Simulation summary

Task: estimate the MACE-MPA-0 (machine-learned potential) result for ZrTaVSi6 in No. 3.
Answer: v_t (polycrystal) 4.431 km s⁻¹ and elastic-constant Debye temperature T_D 599.0 K

Q: What does MACE-MPA-0 (machine-learned potential) give for Mg3ZnCd2O6 in No. 6?
A: The v_t (polycrystal) is 2.675 km s⁻¹ and the elastic-constant Debye temperature T_D is 373.8 K.

Task: estimate the SevenNet-0 (machine-learned potential) result for Hf2ZrSnO8 in No. 47.
Answer: v_t (polycrystal) 3.392 km s⁻¹ and elastic-constant Debye temperature T_D 481.9 K

Task: estimate the DFT-PBE result for ScBS2O in No. 9.
Answer: v_t (polycrystal) 3.812 km s⁻¹ and elastic-constant Debye temperature T_D 512.0 K

Task: estimate the PET-OMat-S (machine-learned potential) result for ordered In0.5Al0.25Ga0.25P0.25As0.75 in No. 25.
Answer: v_t (polycrystal) 2.613 km s⁻¹ and elastic-constant Debye temperature T_D 293.1 K

Task: estimate the DFT-PBEsol result for Al3BP4 in No. 215.
Answer: v_t (polycrystal) 4.834 km s⁻¹ and elastic-constant Debye temperature T_D 610.3 K

Q: What does MACE-MPA-0 (machine-learned potential) give for Al3In3WO12 in R3?
A: The v_t (polycrystal) is 2.118 km s⁻¹ and the elastic-constant Debye temperature T_D is 318.6 K.

Q: What does PET-OMat-S (machine-learned potential) give for Ti3AlCrN5 in No. 8?
A: The v_t (polycrystal) is 5.288 km s⁻¹ and the elastic-constant Debye temperature T_D is 834.5 K.

Q: What does CHGNet 0.3.0 (machine-learned potential) give for Cu5NiO8 in R-3m?
A: The v_t (polycrystal) is 2.191 km s⁻¹ and the elastic-constant Debye temperature T_D is 340.5 K.

Q: What does DFT-PBEsol give for Sn4S6TeSe in R3m?
A: The v_t (polycrystal) is 2.172 km s⁻¹ and the elastic-constant Debye temperature T_D is 246.3 K.

Task: estimate the MACE-MPA-0 (machine-learned potential) result for Ta5NbCN2 in No. 1.
Answer: v_t (polycrystal) 2.795 km s⁻¹ and elastic-constant Debye temperature T_D 389.5 K

Task: estimate the Stillinger-Weber (force field) result for Zn3CdS2Se2 in Pm.
Answer: v_t (polycrystal) 2.747 km s⁻¹ and elastic-constant Debye temperature T_D 323.5 K

Q: What does MACE-MPA-0+D3(BJ) (machine-learned potential) give for ordered YTa0.5Nb0.5O4 in No. 5?
A: The v_t (polycrystal) is 3.263 km s⁻¹ and the elastic-constant Debye temperature T_D is 467.7 K.

Task: estimate the SevenNet-l3i5 (machine-learned potential) result for La9Pd4Pt2 in No. 1.
Answer: v_t (polycrystal) 0.788 km s⁻¹ and elastic-constant Debye temperature T_D 87.67 K

Task: estimate the MEAM (force field) result for FeCo7 in No. 187.
Answer: v_t (polycrystal) 2.992 km s⁻¹ and elastic-constant Debye temperature T_D 446.8 K

Q: What does PET-OMat-S (machine-learned potential) give for LiCuHgI4 in No. 16?
A: The v_t (polycrystal) is 1.136 km s⁻¹ and the elastic-constant Debye temperature T_D is 114.0 K.

Q: What does PET-MAD-S 1.6 (machine-learned potential) give for Cd12S10TeSe in No. 1?
A: The v_t (polycrystal) is 1.769 km s⁻¹ and the elastic-constant Debye temperature T_D is 199.7 K.

Q: What does DFT-PBEsol give for K4AgAuP2 in No. 12?
A: The v_t (polycrystal) is 1.777 km s⁻¹ and the elastic-constant Debye temperature T_D is 196.1 K.

Task: estimate the SevenNet-0 (machine-learned potential) result for Hf2TiSi3C6 in P31m.
Answer: v_t (polycrystal) 3.266 km s⁻¹ and elastic-constant Debye temperature T_D 471.4 K

Task: estimate the DFT-PBE result for Sc2AsPO8 in No. 119.
Answer: v_t (polycrystal) 4.203 km s⁻¹ and elastic-constant Debye temperature T_D 620.7 K

Q: What does PET-MAD-S 1.6 (machine-learned potential) give for Ag9GaSn2 in P-3m1?
A: The v_t (polycrystal) is 1.244 km s⁻¹ and the elastic-constant Debye temperature T_D is 158.9 K.

Q: What does MACE-MPA-0 (machine-learned potential) give for ScGaIn2O6 in No. 146?
A: The v_t (polycrystal) is 3.333 km s⁻¹ and the elastic-constant Debye temperature T_D is 484.0 K.

Task: estimate the PET-OMat-S (machine-learned potential) result for ordered CrMo0.5W0.5N2 in No. 42.
Answer: v_t (polycrystal) 3.822 km s⁻¹ and elastic-constant Debye temperature T_D 606.4 K

Task: estimate the DFT-PBEsol result for Sc5GaN6 in No. 189.
Answer: v_t (polycrystal) 4.119 km s⁻¹ and elastic-constant Debye temperature T_D 587.5 K

Q: What does PET-MAD-S 1.6 (machine-learned potential) give for Ca3Ag3AsP2 in No. 174?
A: The v_t (polycrystal) is 2.792 km s⁻¹ and the elastic-constant Debye temperature T_D is 337.5 K.

Q: What does DFT-PBEsol give for ordered Al0.5Sc0.25Ga0.25N in No. 8?
A: The v_t (polycrystal) is 5.551 km s⁻¹ and the elastic-constant Debye temperature T_D is 869.5 K.

Q: What does DFT-PBEsol give for Bi4SeS5 in P21/m?
A: The v_t (polycrystal) is 1.590 km s⁻¹ and the elastic-constant Debye temperature T_D is 181.2 K.

Q: What does GFN1-xTB (tight binding) give for ordered Si0.875Ge0.125 in No. 215?
A: The v_t (polycrystal) is 4.231 km s⁻¹ and the elastic-constant Debye temperature T_D is 498.0 K.

Task: estimate the MACE-MPA-0 (machine-learned potential) result for Ti5NiBPbSi in No. 6.
Answer: v_t (polycrystal) 3.218 km s⁻¹ and elastic-constant Debye temperature T_D 430.9 K

Task: estimate the SevenNet-l3i5 (machine-learned potential) result for Ta6SnSb in No. 200.
Answer: v_t (polycrystal) 1.931 km s⁻¹ and elastic-constant Debye temperature T_D 243.7 K

Task: estimate the PET-OMAD-S+D3(BJ) (machine-learned potential) result for ordered Hf0.5Zr0.5SiSe in No. 74.
Answer: v_t (polycrystal) 3.296 km s⁻¹ and elastic-constant Debye temperature T_D 421.6 K

Task: estimate the PET-OMAD-S (machine-learned potential) result for In4P3N in No. 215.
Answer: v_t (polycrystal) 2.622 km s⁻¹ and elastic-constant Debye temperature T_D 308.3 K